Simulation summary

The band of the Si-O stretch of OH bonded to Si (mixed with the motion of the slab's own bonds; 3 modes per cell) at the reacting site before the step O-H* + Si(nPr)(OMe)3 → O-Si(nPr)(OMe)2* + MeOH on amorphous SiO2 with 4.1 OH per nm² (1.5 nm² cell) was studied in PBEsol (remark: one small patch, and a learned potential made the glass), where its bond length averaged over the stretching bonds equals 1.638 Å. An ordered monolayer of the carboxylic acid C13H26O2 (R-COOH → RCOO* + ½ H2, R = dodecyl) on (0001) face of bare ruthenium (packing density 3.97 molecules/nm², 1 per supercell) was studied in optB88-vdW on rev-vdW-DF2 geometries (remark: not checked against measurements; noisy by about 0.05 eV), where its work function of the unfunctionalized surface equals 5.32 eV. Within vdW-DF2, HCOOH adsorbed on Ir(111), with a quarter layer of O in fcc hollows (2×2) (coverage 0.98 per nm², intact) (remark: not checked against measurements) is found to have an adsorbate binding energy Eb (more negative = stronger binding) of -0.67 eV. Within RPBE at r²SCAN's lattice, a sulfur dopant on a nitrogen site next to a native nitrogen interstitial in hexagonal gallium(III) nitride (charge 0, Cs symmetry, local vibrational mode: the 3rd highest of 4, an asymmetric Ga-S-Ga stretch, in a phonon gap) (remark: its lab check passed, but had no case like this) is found to have a harmonic vibrational frequency of 510 1/cm. Within HISS, a Si dangling bond (backed by three O) with added SH near the interface of SiO2 on the polar faces of 4H-SiC (4.6 Å deep in amorphous SiO₂ measured from interface 1, SiO₂ on the (0001) Si face of 4H-SiC) (remark: one site in one model; the site was built around H, so may be tight; a lower structure may be missing; not checked against measurements) is found to have a passivation reaction energy (negative if exothermic) exchanging atoms with orthorhombic S8 and H2 molecules (Fermi level at mid-gap of 4H-SiC) of -1.90 eV and a passivation reaction energy (negative if exothermic) from H2S, releasing 1/2 H2 (Fermi level at mid-gap of 4H-SiC) of -1.40 eV. Within harmonic transition-state theory on optB88-vdW//rev-vdW-DF2, SiH₃OC(CH₃)(CHC(CH₃)(O))(ads) → SiH₂OC(CH₃)(CHC(CH₃)(O))(ads) + H(ads) on Pt(111) (remark: the same calculation in rev-vdW-DF2 missed its lab check on barriers; it probably has a faster way to split; the saddle is mainly another motion than the bond's breaking) is found to have a log10 of the site-normalized backward rate constant in s⁻¹ at unit coverages, 300 °C of -2.0 and a log10 of the reaction probability per gas-surface collision at 300 °C of 0.0. Within r²SCAN+rVV10//rev-vdW-DF2, an adlayer of Cp on Si-terminated MnP-type RhSi(011) (axes b < a < c) (surface cell area 1.58 nm²) (remark: not checked against measurements; a forced packing, past saturation) is found to have an E_form per adsorbate (mean, 5.7 nm⁻², reference states CH₄(g), H₂(g)) of 6.69 eV. NiCp adsorbed on Al/Ni-terminated NiAl(110) precovered with 0.6 Ni(Cp) per nm² (surface cell area 1.64 nm²) was studied in rev-vdW-DF2, where its q_ads (Bader) equals -0.59 e, its adsorption-induced work function change equals -0.18 eV and its harmonic ν_max of the adsorbate equals 3150 1/cm. an O vacancy with added F near the interface of orthorhombic Hf0.5Zr0.5O2(100) on amorphous SiO2 (at a depth of 0.7 Å in orthorhombic Hf₀.₅Zr₀.₅O₂, measured from interface 1) was studied in r2SCAN (remark: one site in one model; not checked against measurements), where its energy gain on capture of a free F atom (positive if bound) without change of the charge state +1 equals 7.08 eV, its binding energy (positive if bound) relative to a free F atom (Fermi level at the VBM of orthorhombic Hf0.5Zr0.5O2) equals 3.51 eV, its binding energy (positive if bound) relative to a free F atom (Fermi level at mid-gap of orthorhombic Hf0.5Zr0.5O2) equals 5.73 eV and its binding energy (positive if bound) relative to a free F atom (Fermi level at the CBM of orthorhombic Hf0.5Zr0.5O2) equals 6.74 eV. Within PBE0-D3(BJ)//ωB97X-D3(BJ), the gas-phase dissociative ionization e⁻ + Te(NHMe)2 → Te(NHMe) + NHMe⁺ (rearranged) + 2 e⁻ (remark: not checked against measurements) is found to have a thermodynamic energy threshold E_thr at 0 K of 8.04 eV. A carbon dopant on an oxygen site next to a nitrogen dopant on an oxygen site in bixbyite indium(III) oxide (charge +3, C1 symmetry, local vibrational mode: the 3rd highest of 7) was studied in r2SCAN (remark: its lab check passed, but had no case like this), where its harmonic ¹⁴N → ¹⁵N isotope shift for the defect N atom equals -8.0 1/cm and its harmonic vibrational frequency shift on substituting ¹³C for the defect's ¹²C equals -4.5 1/cm. the reaction CH2NC* → CHNC* + H* on Mo(111) was studied in r²SCAN+rVV10//rev-vdW-DF2 (remark: not checked against measurements), where its energy of reaction with all species adsorbed separately equals -0.38 eV. Within r2SCAN, (111) cleavage through a layer of substitutional Sb on Si sites in silicon (Fd3̄m, No. 227) (1.95 Sb atoms/nm² (1 per 4 primitive surface cells), charge-neutral supercell, cleaved between atomic layers 2.36 Å apart) is found to have a normal traction Tn at rigid opening δ = 0.25 Å of 15.4 GPa, a normal traction Tn at rigid opening δ = 0.45 Å of 18.8 GPa, a normal traction Tn at rigid opening δ = 0.54 Å of 19.0 GPa, a normal traction Tn at rigid opening δ = 0.65 Å of 18.7 GPa, a normal traction Tn at rigid opening δ = 0.9 Å of 16.6 GPa and a normal traction Tn at rigid opening δ = 1.4 Å of 11.7 GPa. Within r2SCAN, C on N's site next to interstitial H in β-Si3N4 (P63/m) (charge 0, Cs symmetry, atom: the defect's C, with 1 H and 3 Si as neighbours) is found to have an on-site IFC along the stiffest principal axis (rest of the lattice fixed) of 40.2 eV/Å², an on-site force constant along the intermediate principal axis (all other atoms fixed) of 35.3 eV/Å² and a self-force constant along the softest principal axis with the rest of the lattice frozen of 34.2 eV/Å². An O atom (bonded to 4 In; 3.47 Å from the defect) at interstitial H (charge +1; as a hydroxyl; nearest metals In at 2.6 Å, In at 2.6 Å, In at 2.7 Å, In at 3.2 Å and In at 3.5 Å) in amorphous In-Ga-Zn oxide (In:Ga:Zn = 4:1:1) was studied in r2SCAN (remark: such values missed their lab check; a learned potential made the glass; the structure isn't a minimum in HSE06), where its ¹⁷O NMR quadrupolar coupling parameter C_Q equals 2.81 MHz and its EFG asymmetry parameter η equals 0.38. H₂SO₄-assisted hydrolysis of the Si–O bond in the SiO₂ cluster model Si(OSiH₃)₂(OH)-OSiH₃ in aqueous solution (associative route in 1 M pre-associated etchant with 3 extra explicit solvent waters) was studied in r²SCAN-D4/SMD//B3LYP-D4 (remark: this method missed its lab check; in ωB97M-V/SMD it lies below a neighboring minimum, so is no barrier from that side), where its Gibbs free energy change from the isolated reactants to the second transition state (hydrogen transfer) at 25 °C equals 62.7 kJ/mol.